DFT results

formula & space group & theory & remark & excess enthalpy over a mechanical mixture of I4/mcm CaTaNO2 and I4/mcm ZnTaNO2 [meV/atom] \\
\hline
Ca3N4O8Ta4Zn & No. 111 & r2SCAN50 & doubtful: it includes the strain energy of another functional's geometry & 5.863 \\